First-principles data

DFT-r2SCAN gives LiAgGaF6 (space group C2/c, No. 15) a calculated least direct gap of 0.90 eV. DFT-HSE06 gives Cs2P3 (space group R-3c, No. 167) a calculated least direct gap of 1.78 eV. DFT-PBE gives KLi2BP2 (space group I4/mmm, No. 139) a calculated least direct gap of 1.63 eV. DFT-HSE06 predicts that calcium chloride iodide (CaICl) (space group P2_1/c, No. 14) has a calculated least direct gap of 5.48 eV. DFT-r2SCAN predicts that Ni2MnTeO6 (space group R3, No. 146) has a calculated least direct gap of 0.84 eV. DFT-HSE06 gives ReBr2Cl2 (space group Fdd2, No. 43) a calculated least direct gap of 2.11 eV. DFT-PBE gives Na2CrSe2 (space group Cmc21) a calculated least direct gap of 1.00 eV. DFT-r2SCAN predicts that vacancy-ordered double perovskite Cs2PdI6 has a calculated least direct gap of 0.21 eV. DFT-HSE06 gives K2WBr6 (space group I4/m, No. 87) a calculated least direct gap of 1.28 eV. HSEsol predicts that NaBaSb (space group P6_3/mmc, No. 194) has a calculated least direct gap of 1.10 eV, a density of 4.61 g/cm³ and an energy above competing phases of 43 meV/atom. DFT-HSE06 gives K5AlSe4 (space group P-42m) a calculated least direct gap of 2.59 eV and a density of 2.70 g/cm³. DFT-HSE06 gives NaTl2VSe4 (space group I-4) a calculated least direct gap of 2.04 eV. DFT-HSE06 predicts that HfNAt (space group Pmmn, No. 59) has a calculated least direct gap of 1.94 eV. DFT-PBE predicts that BeB2O4 (space group Pmn2_1, No. 31) has a calculated least direct gap of 7.35 eV. r2SCAN+U+rVV10 gives Na3BiMn2O6 (space group P-1, No. 2) a calculated least direct gap of 1.71 eV. DFT-r2SCAN predicts that RbNa2LiBe2F8 (space group P-3m1, No. 164) has a calculated least direct gap of 8.10 eV.